Simulation summary

tetragonal Ga2 Ge1 Se1 (I4̄2d) / r2SCANh / calculated minimum vertical gap between the valence and conduction bands 1.34 eV / theoretical density 5.12 g/cm^3 / ΔE vs. competing phases -9 meV atom⁻¹
monoclinic Hg(C₅H₃N₆)₂·2H₂O (P2₁/c) / r2SCAN+rVV10 / calculated minimum vertical gap between the valence and conduction bands 2.98 eV
tetragonal Ag1 In1 Mg2 Te4 (I4̄2m) / hybrid DFT (HSE06) / calculated minimum vertical gap between the valence and conduction bands 2.01 eV
rhombohedral Ba4 Hf1 O6 (R3̄c) / hybrid DFT (HSE06) / calculated minimum vertical gap between the valence and conduction bands 4.51 eV / calculated E_g (with SOC) 4.50 eV / theoretical density 6.81 g/cm^3 / ΔE vs. competing phases 57 meV atom⁻¹